First-principles data

SrH2S2 (P-3m1) | DFT-LDA | computed band gap 3.3 eV
Mo4Co3 (Cmmm), neutral Mo-on-Co antisite, 28-atom cell | HSE06 hybrid DFT | density of states within about 0.4 eV of the Fermi level 0.670 states/eV per atom
CdHg<sub>3</sub>O<sub>4</sub> (#6) | HSE06+D3(BJ) | computed band gap 1.2 eV
VW2Ge3Si3 (I4mm) | HSE06 hybrid DFT | density of states within about 0.2 eV of the Fermi level 0.233 states/eV per atom
Co2NiPtB4 (Cm) | SG4 | density of states within about 0.4 eV of the Fermi level 0.440 states/eV per atom
CaCoRuSi<sub>2</sub> (#119), Ni-on-Co substitution, on 1 of 5 sublattice sites | r2SCAN-L (remark: doubtful: it includes the strain energy of another functional's geometry) | substitution energy -0.3 eV
FrLuSe<sub>2</sub> (#166), (11-20) slab, d<sub>slab</sub> = 6.2 Å | HSE12s | ionization potential 4.3 eV
GaMn<sub>2</sub>Zn<sub>5</sub> (#55), In-on-Ga substitution, on 1 of 4 sublattice sites | r2SCAN meta-GGA | density of states within about 0.4 eV of the Fermi level 0.388 states/eV per atom | spin polarisation near the Fermi level -35.22 % | net spin moment of the cell 25.31 μB | largest spin moment on one atom 3.578 μB
Ga4TeSeS2, Sb substituting for Se in a sheet, 1 in 4 | r2SCAN meta-GGA (remark: doubtful) | ionization potential 5.6 eV
Sr₂AgO₂Br (R-3m, No. 166), (11-20) slab, 4.0 Å slab | HSE06 hybrid DFT | ionization potential 4.7 eV
CoPdPt<sub>4</sub> (#123) | HSE06 hybrid DFT | computed band gap 0.0 eV
CsB3H3 (Fm-3m), Si substituting for B, 1 in 24 | TM (remark: doubtful: it includes the strain energy of another functional's geometry) | substitution energy 3.5 eV